Computed values

With r2SCAN+rVV10, we obtain for CaO₃ (space group Aea2, No. 41) a net magnetic moment of 0.0 μB per atom.
With r2SCAN+rVV10 with HSE06 band edges, we obtain for P63/mmc Re(10-10) on P212121 BaGeO3(001), fit 2 (remark: this method failed a lab check: a barrier's change between two metals on one substrate) an electron barrier of 0.106 eV and a hole barrier of 5.40 eV.
Calculations on a NbTc electrode on a-Al₂O₃ with r2SCAN with HSE06 band edges (remark: a learned potential made the glass; doubtful) yield a hole barrier of 4.35 eV.
Calculations on Fm-3m Ag(111) on P63/mmc Ta3AlC2(0001) with r2SCAN+rVV10 yield a work of separation of 3.30 J/m², a shortest distance across of 2.67 Å and a contact potential of -0.669 eV.
With r2SCAN+rVV10 with HSE06 band edges, we obtain for Cu₃NbSe₄ (110) [P4̄3m] on top of ThO₂ (110) [Fm3̄m] a valence offset (film less substrate) of 1.76 eV and a conduction offset (film less substrate) of -2.12 eV.
With r2SCAN+rVV10, we obtain for a Nb₂Se (100) [C2/m]/LaInO₃ (100) [Pnma] stack (remark: this method failed a lab check: work of separation) a work of separation of 1.54 J/m².
With DFT-r2SCAN, we obtain for a (201)-oriented Ti₄N surface (space group Cmmm, No. 65) a surface energy of 2.1 J/m².
Calculations on the Au (111) [Fm3̄m]/SrO (100) [Fm3̄m] interface with r2SCAN+rVV10 with HSE06 band edges (remark: this method failed a lab check: a barrier's change between two metals on one substrate) yield an electron barrier of 3.15 eV and a hole barrier of 1.62 eV.
Calculations on BaCu₄S₃ (010) [Cmcm] on top of LaOCl (001) [P4/nmm] with r2SCAN+rVV10 with HSE06 band edges yield a valence offset (film less substrate) of 4.41 eV and a conduction offset (film less substrate) of -0.321 eV.
Calculations on a Cs₂P₃ (111) [Fmmm]/InSe (0001) [P6̄m2] stack with r2SCAN+rVV10 yield a work of separation of 0.271 J/m², a shortest distance across of 3.62 Å and an interface dipole of -1.86 eV.
Calculations on a Hf₃Ge (110) [P4₂/n]/HfB₁₂ (100) [Fm3̄m] stack with r2SCAN+rVV10 yield a work of separation of 5.32 J/m², a shortest distance across of 2.23 Å and a contact potential of -0.869 eV.
With r2SCAN+rVV10, we obtain for Im-3m W(110) on I41/amd Mo2N(001), fit 3 a work of separation of 4.32 J/m², a shortest distance across of 2.11 Å and a contact potential of 1.25 eV.
With r2SCAN+rVV10, we obtain for a PdS (101) [P4₂/m]/HfSiO₄ (101) [I4₁/amd] stack, fit 2 a work of separation of 0.952 J/m², a shortest distance across of 2.08 Å and an interface dipole of 0.0224 eV.
Calculations on an InSe (0001) [P6̄m2]/BaSnO₃ (100) [Pm3̄m] stack with r2SCAN+rVV10 yield a work of separation of 0.360 J/m², a shortest distance across of 3.05 Å and an interface dipole of -0.375 eV.
With r2SCAN+rVV10, we obtain for monolayer WS₂ contacted by Td-MoTe₂ a unrelaxed work of separation of 0.270 J/m², a spacing of 3.45 Å, a work function of the contact of 4.73 eV and a change of vacuum level on adding the sheet of 0.0634 eV.
With r2SCAN+rVV10, we obtain for TiN (001) on top of InTaO₄ (010) (remark: this method failed a lab check: a work of adhesion's change between two substrates) a work of separation of 1.52 J/m², a work of adhesion (at most twice the metal's surface energy) of 1.52 J/m² and a contact angle of 98.5 degrees.
Calculations on Pm-3m NiAl(110) on P-62m CaP(10-10) with r2SCAN+rVV10 with HSE06 band edges (remark: this method failed a lab check: a barrier's change between two metals on one substrate) yield an electron barrier of 0.224 eV and a hole barrier of 0.802 eV.
Calculations on a bilayer with WSi₂N₄ on top of SnSe₂ with r2SCAN+rVV10 with HSE06 band edges (remark: unreliable, as it has next to no gap) yield an electron barrier from the lower sheet into the upper of 2.07 eV.
Calculations on RuS₂ (100) [Pa3̄] on top of Bi₂OS₂ (001) [P4/nmm] with r2SCAN+rVV10 with HSE06 band edges yield a valence offset (film less substrate) of -0.109 eV and a conduction offset (film less substrate) of 0.701 eV.
With DD-RSH-CAM with spin-orbit coupling, we obtain for chalcopyrite BeSiAs₂ (space group I4̄2d, No. 122) a calculated band gap of 1.6 eV.
With r2SCAN+rVV10, we obtain for Mg₂InSbO₆ (space group R3, No. 146) a work of adhesion to Ag(001) by r2SCAN+rVV10 of 1.52 J/m².
With r2SCAN+rVV10 with HSE06 band edges, we obtain for a bilayer with CH on top of WSi₂N₄ (remark: this method failed a lab check: barrier for holes) a hole barrier from the lower sheet into the upper of -0.333 eV.
Calculations on a Re (0001) [P6₃/mmc]/PdCoO₂ (011̄5) [R3̄m] stack with r2SCAN+rVV10 yield a work of separation of 3.51 J/m², a shortest distance across of 2.03 Å and a contact potential of 0.680 eV.
Calculations on the PtTe (0001) [R3̄m]/GaAs (110) [F4̄3m] interface, fit 3 with r2SCAN+rVV10 with HSE06 band edges (remark: this method failed a lab check: a barrier's change between two metals on one substrate) yield an electron barrier of 0.855 eV and a hole barrier of 0.451 eV.
With r2SCAN+rVV10, we obtain for a Pd₇Se₄ (100) [P2₁2₁2]/CoPt (001) [P4/mmm] stack a work of separation of 3.07 J/m², a shortest distance across of 2.30 Å and a contact potential of 0.592 eV.
Calculations on Cr₄Al (space group I4/m, No. 87) with DFT-r2SCAN yield a largest atomic moment of 2.47 μB, a magnetisation of 0.00 T and a lead of parallel spins over the best other order of -303 meV per magnetic atom.
Calculations on a Mg (101̄0) [P6₃/mmc]/HfSi (110) [Pnma] stack with r2SCAN+rVV10 yield a work of separation of 1.81 J/m², a shortest distance across of 2.62 Å and a contact potential of -0.183 eV.
With r2SCAN+rVV10, we obtain for Cu (111) on top of WO₃ (010) (remark: this method failed a lab check: a work of adhesion's change between two substrates) a work of separation of 0.780 J/m², a work of adhesion (at most twice the metal's surface energy) of 0.777 J/m² and a contact angle of 126 degrees.
Calculations on I4/m Nb5Te4(110) on I4/mmm SrGa4(103) with r2SCAN+rVV10 yield a work of separation of 0.917 J/m², a shortest distance across of 2.79 Å and a contact potential of 0.117 eV.
With r2SCAN+rVV10, we obtain for a CaNb₂O₄ (010) [Pbcm]/SrS₂ (100) [I4/mcm] stack a work of separation of 1.13 J/m², a shortest distance across of 2.74 Å and an interface dipole of -1.30 eV.
With r2SCAN+rVV10, we obtain for Imm2 Cu2GeTe3(121) on Pnma YScO3(110) a shortest distance across of 1.85 Å and an interface dipole of 1.68 eV.
Calculations on P42/mnm IrO2(100) on Pnma NdScO3(100) with r2SCAN+rVV10 (remark: this method failed a lab check: work of separation) yield a work of separation of 2.91 J/m².